| compound | space group | functional | result |
|---|---|---|---|
| CsNaZrS3 | Cmcm, #63 | r²SCAN+rVV10 shifted to the HSE06 gap | index of refraction along a at a wavelength of 589 nm 2.20; refractive index for 589 nm light polarised parallel to the b-axis 2.23; index of refraction along c at a wavelength of 589 nm 2.38 |
| TaVMn2 | Pmma, #51 | r2SCAN | Ta 5d contribution to N(EF) in states per eV per Ta atom 0.32; V 3d contribution to N(EF) in states per eV per V atom 0.37; Mn 3d contribution to N(EF) in states per eV per Mn atom 0.54 |
| PbThV2O8 | I-4m2, #119 | r2SCAN | formation energy per atom -2.82 eV atom⁻¹ |
| Ba2SrIn3 | Cmmm, #65 | r2SCAN | ⟨q_Bader⟩(Ba) 1.12 e; ⟨q_Bader⟩(Sr) 1.29 e; ⟨q_Bader⟩(In) -1.17 e |